Calculations on a freestanding 1.89-nm-thick (110)-oriented thin film of RhAl (space group Pm-3m) (9 monolayers) with PBEsol on rescaled r2SCAN geometries yield a Fermi-level DOS per atom of 0.278 states/(eV atom).
Calculations on a free-standing 1.21 nm thick (110) film of Rh (space group Fm-3m) (9 atomic layers, with 9.8 Cl atoms/nm² adsorbed in an ordered layer on the top face) with r²SCAN (remark: magnetic here, unlike the bulk, perhaps spuriously; functionals differ widely on its moments) yield a DOS(E_F) normalised by the number of atoms in the conductor of 1.20 states/(eV atom).
Calculations on a suspended 1.56 nm diameter [111]-oriented nanowire of RuAl (space group Pm-3m) (wire stoichiometry Al37Ru37, 74 atoms in the 1D unit cell) with PBEsol on rescaled r2SCAN geometries (remark: functionals differ widely on its moments) yield a Fermi-level DOS per atom of 1.00 states/(eV atom).
Calculations on Cu65Al35 (amorphous) (quenched from the melt) with GGA-PBEsol (remark: one sample is partly crystalline; a learned potential made the glass) yield a DOS(E_F) of 0.23 states/(eV atom).